## hexagonal TiMoSi2 in P-6m2, hexagonal
PET-OMat-S (machine-learned potential) results
shear modulus (Hill average): 78.29 GPa
Young's modulus (Hill average): 201.8 GPa
elastic constant C11: 201.7 GPa
elastic constant C12: 123.4 GPa
elastic constant C13: 119.9 GPa
elastic constant C33: 340.5 GPa

## monoclinic YNbO4 in P21, monoclinic, neutral oxygen monovacancy (site 1 of 4), 24-atom cell, chemical potentials of the pure elements
revPBE results
remark: doubtful: it includes the strain energy of another functional's geometry
formation energy: 5.12 eV

## VTaO4 in Cmmm
PET-OMat-S (machine-learned potential) results
volume: 11.5 Å³/atom

## Th2Ag, (101)-oriented film, approx. thickness 9 Å, Hg instead of the outermost Ag
DFT (LDA) results
work function: 3.75 eV